Formula  Space group  System  Method  Result
(101) Ti₅Ga₃ surface  I4/mcm, tetragonal  film 8.9 angstroms in thickness  GGA-PBEsol  DOS within ~0.2 eV of E_F 1.198 states/eV per atom; spin polarisation in the vicinity of the Fermi level -7.04 %; highest spin magnetic moment among all atomic sites 0.703 Bohr magnetons
(001) In₆GaBi₂ surface  C2/m, monoclinic  film 7.9 angstroms in thickness  r²SCAN  DOS within ~0.2 eV of E_F 0.411 states/eV per atom